Formula	Symmetry	System	Method	Remark	Result
cubic Cu2Na	Fd-3m, no. 227	neutral copper vacancy, Cu-rich limit, 48-atom supercell	PET-MAD-S 1.6 (machine-learned potential)	-	formation energy 0.9 eV
orthorhombic B4HfV	Immm, no. 71	-	AM05	doubtful: it includes the strain energy of another functional's geometry	energy of mixing from HfB2 and VB2 in the P6/mmm structure 85.35 meV/atom
orthorhombic HfNZr(100) slab	Pmn21, no. 31	4.9-Å-thick slab	DFT-PBE	-	mean distance to the nearest neighbour 2.120 Å; distance between the film's outermost nuclei 3.182 Å; shortest distance between two atoms 2.060 Å
Te2W	-	2D sheet	r2SCAN+rVV10	-	work function 4.5 eV
LiAsSe2	C2/m	(110) surface, 10.9 Å film	PET-MAD-S 1.6 (machine-learned potential)	-	surface energy 0.1 J/m²
monoclinic ordered Sb2Se0.5S1.5Te	Pm, no. 6	-	PBE+D3(BJ)	-	hole mass (harmonic mean over directions) 0.225 m_e; energy of mixing from Sb2Se2Te and Sb2S2Te in the R3m structure -3.737 meV/atom
hexagonal Ge5Mn6SnY	P-6m2, no. 187	-	DFT-PBE	-	density of states within about 0.4 eV of the Fermi level 0.550 states/eV per atom; spin polarisation near the Fermi level 2.81 %; largest spin moment on one atom 2.123 μB; energy of mixing from YMn6Sn6 and YMn6Ge6 in the P6/mmm structure 15.09 meV/atom
monoclinic Nb3Re2Sc	Cm, no. 8	titanium substitutional on scandium, 1/6 substitution	DFT-PBE	-	lattice constant a 9.290 Å; lattice constant b 5.293 Å; lattice constant c 5.465 Å; mean distance from the doped site to its 16 nearest neighbours 3.163 Å; change in volume per atom -0.505 %